First-principles data

Ir2GaB (space group Cmcm, no. 63) was studied in PBEsol, where its ΔE_f equals -0.31 eV atom⁻¹.
Within PBE+U, CaV3O6 (space group R3m) is found to have a largest atomic spin magnetic moment of 1.710 μ_B.
Hf2TiPd4P4 (space group Pm) was studied in PBEsol, where its ΔE_f equals -0.99 eV atom⁻¹.
Within r²SCAN, SbGa3N2As2 (space group Cm, no. 8) (P = 3 GPa) is found to have a theoretical electronic band gap of 0.00 eV.
Within rev-vdW-DF2, BaO (space group P63mc, no. 186) (remark: doubtful: the cell is unstable against strain in DFT) is found to have an elastic stiffness constant C11 of 69.17 GPa, an elastic stiffness constant C12 of 75.37 GPa, an elastic stiffness constant C13 of 23.01 GPa, an elastic stiffness constant C33 of 59.03 GPa and an elastic stiffness constant C44 of 20.01 GPa.
Na2H2Te (space group C2/c, no. 15) was studied in r²SCAN, where its Hill-averaged shear modulus G_H equals 9.43 GPa, its Young's modulus (Voigt–Reuss–Hill average) equals 24.51 GPa, its polycrystalline Poisson's ratio ν (Hill average) equals 0.300, its longitudinal wave velocity of the polycrystalline aggregate equals 3.365 km/s and its v_t (polycrystal) equals 1.799 km/s.
CaO (+2.4% strain applied along the [110] axis) was studied in r²SCAN+rVV10, where its energy relative to the unstrained structure equals 4.546 meV/atom and its uniaxial stress (+ tensile, − compressive) equals 4.581 GPa.
Sb3Al5PAs7 (space group Pm, no. 6) was studied in r²SCAN, where its density ρ equals 4.345 g/cc, its average distance from each atom to its closest neighbor equals 2.480 Å, its cell parameter a equals 6.749 Å, its b-axis lattice constant equals 4.058 Å, its lattice parameter c equals 14.73 Å and its lattice angle β of the conventional cell equals 90.62 °.
Within HSE06, Bi2O3 (space group P31c, no. 159) ((0001) in-plane biaxial strain of -3.6%, no out-of-plane cell relaxation) is found to have a theoretical electronic band gap of 2.20 eV. Experiment gives unstrained Bi2O3 (α, P21/c) a band gap of 2.84 eV (powder).
delta-AuSn (under biaxial strain of +1% in the (0001) plane) was studied in HSE06, where its theoretical electronic band gap equals 0.00 eV. Measurements on unstrained AuSn (B8_1, P63/mmc) find a band gap of 0 eV (a metal, no gap).
Within PBEsol, Na2Cu2CrTe4 (space group C2/m, no. 12) is found to have a ΔE_f of -0.36 eV atom⁻¹.
Within r²SCAN, SrCoNi4 (space group P-6m2, no. 187) is found to have a density ρ of 7.360 g/cc, an average distance from each atom to its closest neighbor of 2.503 Å, a cell parameter a of 5.088 Å, a lattice parameter c of 3.837 Å and a mean distance d_avg of the 6 nearest atoms from the Co site of 2.416 Å.